First-principles data

formula	symmetry	system	method	result
cyclo[CH2CH2CH2CHCH2CH2CHCH] adsorbed on Ir(100)	-	-	rev-vdW-DF2	net charge of the adsorbed species by Bader analysis -0.10 e; work function change upon adsorption at one adsorbate per 1.19 nm² -1.08 eV; maximum harmonic vibrational wavenumber of the adsorbate 2952 cm^-1
Ru	P63/mmc	ordered alloy with Al on 1 of 16 Ru sites, neutral Ru15Al cell of symmetry P-6m2, in tension along [0001], other stresses relaxed	RPBE	true tensile stress at 1% strain 4.34 GPa; true tensile stress at 2.5% strain 10.4 GPa; true tensile stress at 5% strain 19.1 GPa; true tensile stress at 7.5% strain 25.9 GPa; true tensile stress at 10% strain 29.1 GPa; true tensile stress at 11.2% strain 30.0 GPa